Simulation summary

Ni4Mn2Ba3As6 [I4mm] by r2SCAN => magnetic moment per atom 0.0 μB/atom
Al2Pt3Ba [P6/mmm] by PBE => atomic volume 19 Å³ per atom
SrSO4·H2O [P32] by r2SCAN+rVV10 => signed distance to the hull of all other phases (positive above) 13 meV per atom
GaZnCo6 [Fm-3m] by r2SCAN => atomic volume 12 Å³ per atom
ScZnRbF6 [P42/mmc], ISPIN = 1 by r2SCAN => E_f -3.4 eV per atom
AcNaO2 [Pnma] by DD-r2SCANH with spin-orbit coupling => calculated band gap 5.2 eV
TiAgLaO4 [P4/nmm] by HSE06 => E_f -2.7 eV per atom
TaPbSrTlO6 [R3] by mBJ => calculated mBJ band gap indirectness (E_dir − Eg) 0.24 eV